Bi_Sb (7-fold site) in Ba5 Sb4 (P21/c, #14) (1 of 16 replaced) was studied in DFT-HSE06, where its energy of substitution equals 0.3 eV. Within DFT-r2SCAN, a vanadium-on-Mo substitution in Al1 C1 Mo1 Nb1 (P63mc, #186) (1 of 8 replaced) is found to have an energy of substitution of -0.8 eV. Within DFT-HSE06, Pb substituting for Cd (site 4 of 4) in MgCd4S3Se2 (Cm) (1 in 16) is found to have an energy of substitution of 1.1 eV. Within r²SCAN+SOC, As substituting for Ge (site 1 of 2) in Y8AuGe5 (I-4) (1 in 10) (remark: doubtful: it includes the strain energy of another functional's geometry) is found to have an energy of substitution of -1.3 eV. Within AM05, Cd_Cu (next to 6 Ag and 6 Cu) in Ag2 Cu3 (P42/m, #84) (1 of 18 replaced) (remark: doubtful: it includes the strain energy of another functional's geometry) is found to have an energy of substitution of 0.0 eV. Within DFT-r2SCAN, Sb_Te (site 4 of 4) in ordered Hg0.25Zn0.75Te (R3m, #160) (1 of 16 replaced) is found to have an energy of substitution of 1.5 eV. Within DFT-PBEsol, Ge substituting for Si (site 1 of 6) in PtSi3As2 (P1) (1 in 18) is found to have an energy of substitution of 0.2 eV. Al substituting for Pt in PtAg3 (Pm-3m) (1 in 8) was studied in DFT (LDA) (remark: doubtful: it includes the strain energy of another functional's geometry), where its energy of substitution equals -0.9 eV.